Simulation summary

Compound, Space group, Case, Functional, Remark, Result
Sr6BiS2ClF10, I4mm, (105) surface, r2SCAN+rVV10, -, surface energy 0.66 J/m2
lanthanum polonide, Fm-3m, -, r²SCAN, -, ratio of the second-greatest to the greatest of the three principal plasma energies 1; share of sunlight that a flat surface absorbs 57 %; transmittance of daylight through a film 10 nm thick 75 %; plasmonic quality −ε1/ε2 at 633 nm 0.00; reflectance at 633 nm 26 %; contrast of the reflectance between polarisations at 633 nm 0 points
BiMgO3, R3, "wavelength: 430, thickness: 400, diameter: 20, bias: 0.8, gap: HSE06, bands: semilocal", AMSET (on r2SCAN's bands), -, mobility of electrons in the photodiode 6.9 cm²/(V s); mobility of holes in the photodiode 6.6 cm²/(V s)
HfF3, Pm-3m, -, G0W0@r2SCAN, -, narrowing of the bands at the Fermi level by G0W0 from r2SCAN 18 %; occupied bandwidth by G0W0 from r2SCAN 0.70 eV; quasiparticle weight Z at the Fermi level by G0W0 from r2SCAN 0.47
Ge2SeS, Pmc21, -, r²SCAN, -, mean hole mass within the layers in r2SCAN 0.51 mₑ
Ba6IrAu, R3, -, isotropic Eliashberg theory in r2SCAN, -, superconducting temperature by isotropic Eliashberg theory in r2SCAN 0.0 K
LaYBeSiO6, P4/nmm, -, HSE06, -, net moment 0.00 μB/atom
PdPtTeSe, P42212, -, HSE06, -, calculated least direct gap 0.71 eV; density 9.51 g/cm³; energy above competing phases 62 meV/atom
Sr3PbO4, R3m, -, "HSE06 with spin-orbit coupling where it matters, averaged at 300 K, over all directions", -, mean hole mass in HSE06 0.48 mₑ
NbMoO4, P2/c, -, "r2SCAN+U with independent particles and r2SCAN+U's gap, where absorption reaches 1 per μm", "by direct transitions alone, 0.30 eV above the indirect gap", photon energy at which absorption reaches 1 per μm 2.21 eV
LaPd2PtB, P4mm, -, r²SCAN, -, shear modulus 48 GPa; Young's modulus 129 GPa
ZrNb2Ge6, C222, -, r²SCAN, -, bulk modulus 143 GPa